First-principles data

DFT (LDA) run on tetragonal CuGe4Se3Te2 (I4mm, No. 107) finished: calculated band gap E_g = 0.0 eV
r2SCAN+D3(BJ) run on monoclinic C8H6Te2 (P21/c, No. 14), external pressure of 1 GPa finished: calculated band gap E_g = 1.9 eV
hybrid DFT (HSE06) run on rhombohedral Pb2Hf7O16 (R-3, No. 148) finished: calculated band gap E_g = 4.5 eV
r2SCAN+D3(BJ) run on monoclinic Hf2Zr2Se7Te (Cm, No. 8), external pressure of 3 GPa finished: calculated band gap E_g = 0.0 eV
r2SCAN+SOC run on tetragonal YGaSnSi (P4/mmm, No. 123), at the lattice parameters of YGaSiGe finished: calculated band gap E_g = 0.0 eV
DFT (r2SCAN) run on orthorhombic Al2In2NPAs2 (Amm2, No. 38) finished: calculated band gap E_g = 0.2 eV
HSE03 run on Zr2Ir2SnAl (P-6m2), on the lattice of Zr2Ir2GaAl finished: calculated band gap E_g = 0.0 eV
hybrid DFT (HSE06) run on Bi2LaGaO6 (R3), on the lattice of Bi2LaAlO6 finished: calculated band gap E_g = 4.1 eV